Computed values

alpha-NaMnO2 [C2/m] by r²SCAN+U -> net magnetic moment 0.0 μB/atom
CoSn2 [I4/mcm] by r²SCAN -> states at Fermi level with spin-orbit coupling 0.30 per eV per atom
orthorhombic SrAg2GeSe4 [I222] by r²SCAN+SOC (remark: The undoped crystal's own electrons and holes change the coefficient by 10 μV/K or more up to 10¹⁹ per cm³ at 600 K and up to 10¹⁹ at 900 K, and the second set's often at heavier doping and lower temperature too. Those values hang on the gap, and on giving electrons and holes the same relaxation time. r2SCAN usually makes a gap too narrow. HSE06 gives these bands a gap of 0.73 eV) -> undoped carriers of each sign (300 K) 3.9e+16 per cm³, undoped carriers of each sign (600 K) 1.6e+18 per cm³, undoped carriers of each sign (900 K) 7.5e+18 per cm³
calcium ferrite-type CaAl2O4 [Pnma], mobile holes (h⁺) by r²SCAN+SOC -> highest power factor over relaxation time (300 K) 7.6 ×10¹⁰ W/(m K² s), highest power factor over relaxation time (600 K) 16 ×10¹⁰ W/(m K² s), highest power factor over relaxation time (900 K) 22 ×10¹⁰ W/(m K² s)
CuGa5S8 [P-42m] by r²SCAN (remark: signs depend on the cell's orientation) -> piezoelectric stress coefficient (e14) -0.12 C/m², piezoelectric stress coefficient (e36) -0.06 C/m²
NaReO4 [I41/a], holes by r²SCAN+SOC -> highest power factor over relaxation time (300 K) 13 ×10¹⁰ W/(m K² s), highest power factor over relaxation time (600 K) 23 ×10¹⁰ W/(m K² s), highest power factor over relaxation time (900 K) 27 ×10¹⁰ W/(m K² s)
K3Na(SO4)2 [P-3m1], holes by r²SCAN+SOC (remark: The holes are so heavy that they may hop rather than move in bands, which the calculation assumes) -> Seebeck coefficient at 600 K (doping 1e+18 per cm³) 861 μV/K, Seebeck coefficient at 600 K (doping 1e+19 per cm³) 662 μV/K, Seebeck coefficient at 600 K (doping 1e+20 per cm³) 464 μV/K, Seebeck coefficient at 600 K (doping 1e+21 per cm³) 265 μV/K
Ag2CdSnS4 [Pc] by r²SCAN+rVV10 and r²SCAN -> strongest Raman line 335 cm-1, strongest Raman line percent of area 39, strongest Raman line efficiency 6700 ×10⁻⁹ per cm per sr, total Raman efficiency 17000 ×10⁻⁹ per cm per sr, mean electronic permittivity 6.60
ZnTiN2 [I-42d], at 600 K by r²SCAN -> frequency below which heat is carried in 100 nm grains (50%) 90 cm-1, frequency below which heat is carried in 100 nm grains (90%) 213 cm-1
tetragonal YCo2B2 (yttrium cobalt boride) [I4/mmm] by r²SCAN -> phonon-limited resistivity at 300 K 13 μΩ cm
wolframite-type MnMoO4, at T = 600 K by r²SCAN+U -> lattice thermal conductivity within one 100 nm grain (a) 2.3 W/(m K), lattice thermal conductivity within one 100 nm grain (b) 1.5 W/(m K), lattice thermal conductivity within one 100 nm grain (c) 3.5 W/(m K)
Na2PtS2 [Cmc21] by r²SCAN -> strongest infrared line 312 cm-1, strongest infrared line's intensity 214 km/mol, total infrared intensity 867 km/mol, highest polar longitudinal frequency 357 cm-1
CePdBi [F-43m] by r²SCAN+rVV10 -> rms displacement along one axis at 298 K (Ce) 0.079 Å, rms displacement along one axis at 298 K (Pd) 0.101 Å, rms displacement along one axis at 298 K (Bi) 0.080 Å
tetragonal intermetallic FeAl3 [P4_2/mnm] by r²SCAN -> rms displacement along one axis (Al, 0 K) 5.2 pm, rms displacement along one axis (Al, 300 K) 8.2 pm, rms displacement along one axis (Fe, 0 K) 3.6 pm, rms displacement along one axis (Fe, 300 K) 5.7 pm
trigonal Nb2CTeS [P3m1] by r²SCAN -> superconducting gap 0.18 meV, gap spread 44 %, London penetration depth 130 nm, coherence length 250 nm, Sommerfeld coefficient with phonon enhancement 4.7 mJ/(K² mol of formula units), states of both spins at Fermi level 0.27 per eV per atom
orthorhombic RbF·H2O [Pnma] by r²SCAN -> vibrational free energy (50 K) 150 meV/atom, vibrational free energy (100 K) 146 meV/atom, vibrational free energy (200 K) 131 meV/atom, vibrational free energy (298 K) 110 meV/atom, vibrational free energy (600 K) 13 meV/atom, vibrational free energy (1000 K) -160 meV/atom
CaY2Te4 [P2/m] by r²SCAN+rVV10 -> calculated band gap 0.9 eV
rhombohedral Ca3SiO5 [R3m], n-type carriers by r²SCAN+SOC -> Seebeck coefficient at 300 K (doping 1e+18 per cm³) -401 μV/K, Seebeck coefficient at 300 K (doping 1e+19 per cm³) -211 μV/K, Seebeck coefficient at 300 K (doping 1e+20 per cm³) -68 μV/K
palmierite-type Sr3V2O8, 1s core orbital of oxygen, reference: IrO2, in space group 136 by r²SCAN -> binding energy from the valence band top 527.74 eV, binding energy shift -2.26 eV, initial state part of the shift -3.71 eV, screening part of the shift 1.45 eV
monoclinic K4(CO3)2·3H2O [C2/c] by r²SCAN+rVV10 and r²SCAN -> strongest infrared line 1372 cm-1, strongest infrared line's intensity 3090 km/mol, total infrared intensity 17976 km/mol, highest polar longitudinal frequency 3391 cm-1
gittinsite (CaZrSi2O7), at T = 300 K by r²SCAN -> median free path (heat carriers) 7.0 nm, median speed (heat carriers) 3.3 km/s, median lifetime (heat carriers) 2.0 ps
monoclinic CuAsO4 [C2/m] by r²SCAN+rVV10 and r²SCAN -> hole Frohlich coupling 2.21, hole polaron binding 146 meV, hole polaron mass 6.2 m_e, mean longitudinal polar phonon 64 meV
orthorhombic inverse perovskite Ca3SiO [Pnma] by r²SCAN -> vibrational free energy (50 K) 41 meV/atom, vibrational free energy (100 K) 38 meV/atom, vibrational free energy (200 K) 24 meV/atom, vibrational free energy (298 K) 0.0 meV/atom, vibrational free energy (600 K) -114 meV/atom, vibrational free energy (1000 K) -325 meV/atom
monoclinic AlTaS4 (aluminum tantalum sulfide) [P2/m] by HSE06+SOC -> undoped Seebeck coefficient with scattering by density of states (300 K) -400 μV/K, undoped Seebeck coefficient with scattering by density of states (600 K) -275 μV/K, undoped Seebeck coefficient with scattering by density of states (900 K) -248 μV/K
Na2MgGeO4 [Pc] by r²SCAN -> elastic constant (C46) -0.2 GPa
tetragonal MgHgSi2P4 [I-4] by r²SCAN -> volume 21 Å³/atom
cubic HfSb (hafnium antimonide) [P2_13] by r²SCAN -> mean on site force constant (Hf) 150 N/m, mean on site force constant (Sb) 148 N/m
triclinic YFeW2O8 (yttrium iron tungsten oxide) [P-1], at T = 600 K by r²SCAN+U -> frequency below which heat is carried in 100 nm grains (50%) 61 cm-1, frequency below which heat is carried in 100 nm grains (90%) 407 cm-1
C10H6CoN6NaO8 [P-1] by r²SCAN+rVV10 -> vibrational free energy (50 K) 164 meV/atom, vibrational free energy (100 K) 162 meV/atom, vibrational free energy (200 K) 156 meV/atom, vibrational free energy (298 K) 146 meV/atom, vibrational free energy (600 K) 90 meV/atom, vibrational free energy (1000 K) -25 meV/atom
cubic Co5GaS8 (cobalt gallium sulfide) [F-43m] by r²SCAN+U and HSE06 (remark: signs depend on the cell's orientation) -> piezoelectric strain coefficient (d14) -2.8 pC/N
Fe2P-type BaI2 by r²SCAN+rVV10 and r²SCAN -> strongest Raman line 61 cm-1, strongest Raman line percent of area 24, strongest Raman line efficiency 24 ×10⁻⁹ per cm per sr, total Raman efficiency 98 ×10⁻⁹ per cm per sr, mean electronic permittivity 4.14
trigonal Mn3Si2Te6 [P-31c] by r²SCAN+rVV10 -> net magnetic moment 0.5 μB/atom